rearranged OH-bearing amorphous Ta2O5 surface at an adsorbed HCl coverage of 1.6 nm⁻², cell area 1.27 nm²; r2SCAN+rVV10 (remark: from a provisional projection; one patch of a glass that a learned potential made; the starting surface has a lower form); mean Cl-Ta ICOHP (added Cl bonded to 1 Ta): -4.55 eV; mean Cl-Ta bond order ICOBI (added Cl bonded to 1 Ta): 0.74